First-principles data

compound; space group; case; functional; remark; result; observed
PtAu; Pm3̄m, no. 221; -; optB88-vdW; -; enthalpy of formation 0.11 eV per atom; -
AuInSn₂; P6̄m2, no. 187; -; PBEsol; doubtful; D(E) averaged from about 0.2 eV below to about 0.2 eV above EF 0.416 states/eV per atom; -
NaLiTaVO₆; R3, no. 146; biaxially strained by -2.4% in the (112̄0) plane; LDA; -; average volume per atom 10.0 A^3/atom; -
Pt₂Ni₂SiGe₃; Pm, no. 6; +3.6% [010] uniaxial strain; PET-OMat-S (machine-learned potential); -; "strain energy 3.726 meV per atom; uniaxial stress (tension positive) 2.351 GPa"; -
Mg₅Zn₂O₇; I4/mmm, no. 139; -1.2% [001] uniaxial strain; rigid-ion Morse (force field); -; average volume per atom 9.3 A^3/atom; -
Ga₅AlAs₆; Cm, no. 8; +1.5% biaxial (001) strain at constant perpendicular cell length; MACE-MPA-0+D3(BJ) (machine-learned potential); -; "strain energy 5.723 meV per atom; mean biaxial stress (tension positive) 2.569 GPa"; -
Y₂PtPdBi₂; R3m, no. 160; +1.12% [112̄0]/[11̄00] shear strain; PET-OMat-S (machine-learned potential); -; "strain energy 0.409 meV per atom; shear stress τ 0.463 GPa"; -
zinc blende AlAs; F4̄3m, no. 216; cell parameters taken from GaAs; PBEsol; -; calculated minimum direct band gap 1.948 eV; unstrained AlAs (cubic, F-43m): smallest direct gap 2.95 eV
Ni₃Pd; R3̄m, no. 166; -; EAM (force field); without LO-TO splitting; ω_max(Γ) 294 cm-1; -
PtAgCuAl; Pmmm, no. 47; -; PET-MAD-S 1.6 (machine-learned potential); -; "polycrystalline shear modulus in the Voigt-Reuss-Hill approximation 54.58 GPa; VRH Young's modulus 145.4 GPa"; -
ScGa3O6; Cm; -; PBE; -; ⟨dNN⟩ (Sc site, 4-fold coordination) 2.033 Å; -
Hf₄PtSi₃; Pm, no. 6; -; PBE; -; ⟨dNN⟩ (Hf site, 7-fold coordination) 2.805 Å; -